Calculated properties

| formula | space group | theory | electron band mass [m0] |
|---|---|---|---|
| vacancy-ordered double perovskite Rb₂SeBr₆ | Fm3̄m | SCAN | 0.38 |